{"compound": "Ca5Sb2O2", "space_group": "I4/mmm, no. 139", "method": "a calculation of effective masses (r2SCAN on HSE06's structure, without spin-orbit coupling)", "avg. mh* [mₑ]": 0.61, "conduction-band density of states effective mass [mₑ]": 0.28, "m*e along the lightest axis [mₑ]": 0.10, "maximum directional electron effective mass [mₑ]": 0.56, "energy of the next band above the CBM at the same k-point, relative to the CBM [eV]": 0.86, "m*_DOS,h [mₑ]": 1.91}
{"compound": "PtAu2", "space_group": "I4/mmm, no. 139", "method": "r2SCAN", "V/N [Å³/atom]": 16.8}
{"compound": "SrCaS2", "space_group": "R-3m, no. 166", "method": "HSE06", "calculated band gap Eg [eV]": 3.41}
{"compound": "AgNbO3", "space_group": "R3c", "method": "r2SCAN, averaged at 300 K", "avg. mh* [mₑ]": 2.92}
{"compound": "YAgTe2", "space_group": "P-421m, no. 113", "method": "r2SCAN+rVV10", "remark": "without LO-TO splitting", "highest-frequency Γ mode without LO–TO splitting [1/cm]": 166}
{"compound": "La2CBr", "space_group": "P63/mmc", "method": "r2SCAN", "formation enthalpy [eV per atom]": -1.10}
{"compound": "Sn2I3Br", "space_group": "R-3m", "method": "r2SCAN+rVV10 with independent particles and r2SCAN+rVV10's gap", "high-frequency dielectric constant ε∞ in the independent-particle approximation": 6.83, "spread in the absorption edge across light polarizations [eV]": 0.48}
{"compound": "CsAuSe2", "space_group": "P4/mbm, no. 127", "method": "HSE06", "calculated Eg^dir [eV]": 2.10, "calculated band gap including spin-orbit coupling [eV]": 1.71}